Computed values

Q: What does r2SCAN give for tetragonal CrRh2Pt in I-4m2?
A: The number of electrons in occupied 3d states per Cr atom is 4.9, the band center ε_3d − E_F of occupied Cr states is -2.11 eV, the number of electrons in occupied 4d states per Rh atom is 8.2, the band center ε_4d − E_F of occupied Rh states is -2.91 eV, the number of electrons in occupied 5d states per Pt atom is 8.8 and the band center ε_5d − E_F of occupied Pt states is -4.03 eV.

Q: What does r2SCAN+rVV10 give for tetragonal La2Pd2Bi in P4/mbm?
A: The number of electrons in occupied 5d states per La atom is 2.0, the band center ε_5d − E_F of occupied La states is -2.48 eV, the number of electrons in occupied 4f states per La atom is 0.2, the band center ε_4f − E_F of occupied La states is -1.97 eV, the number of electrons in occupied 4d states per Pd atom is 9.3 and the band center ε_4d − E_F of occupied Pd states is -3.30 eV.